Computed values

hydroxylated α-cristobalite SiO2(101) (single silanols, 4.9 OH/nm²), gain peak (mostly the O-H stretch of hydrogen-bonded OH bonded to Si; the higher in wavenumber of 2 such) in the infrared difference spectrum (after less before, reacting groups only, field normal to the surface, 20 cm-1 line width) of the step O-H* + SiMe3(OMe) → O-SiMe2(OMe)* + CH4, cell area 1.6 nm² | r2SCAN+rVV10 (remark: such values missed their lab check in r2SCAN+rVV10; the product may have lower forms) | harmonic vibrational wavenumber ν̃: 3559 cm⁻¹